Calculated properties

Formula & Space group & System & Theory & Remark & Result \\
\hline
S on Se's site beside a vacancy of Se in the same plane in free-standing monolayer 2H-WSe2 & - & - & HSE06 & - & q at E_F = E_VBM + E_g/2 0.00 e; maximum stable charge state 0.00 e; most negative stable charge state -1 e \\
adsorbed In atom (In_ad) on free-standing monolayer 1T-ZrS2 & - & - & dielectric-dependent range-separated hybrid r²SCAN & - & q at E_F = E_VBM + E_g/2 1 e; maximum stable charge state 1 e; most negative stable charge state -1 e \\
CH on Se's site in free-standing monolayer GaSe & - & - & dielectric-dependent range-separated hybrid r²SCAN & - & q at E_F = E_VBM + E_g/2 -1 e; maximum stable charge state 1 e; most negative stable charge state -1 e \\
cubic CaF2 & Fm-3m, no. 225 & phosphorus replacing fluorine (PF), with the pure elements as reservoirs & rev-vdW-DF2 with HSE06 band edges & not checked against measurements & lowest-formation-energy charge state at midgap 2 e \\
manganese interstitial embedded in the layer of an unsupported 2H-MoTe2 monolayer & - & - & r²SCAN+rVV10 & - & q at E_F = E_VBM + E_g/2 0.00 e \\
NO_S in free-standing monolayer 1T-HfS2 & - & - & dielectric-dependent range-separated hybrid r²SCAN & - & q at E_F = E_VBM + E_g/2 -1 e; maximum stable charge state 0.00 e; most negative stable charge state -1 e \\
(Se_S–V_S) pair, both in one S plane, in free-standing trigonal-prismatic (2H) monolayer WS2 & - & - & rev-vdW-DF2 & - & q at E_F = E_VBM + E_g/2 0.00 e \\
Mg on S's site in free-standing monolayer 2H-MoS2 & - & - & rev-vdW-DF2 & - & q at E_F = E_VBM + E_g/2 0.00 e \\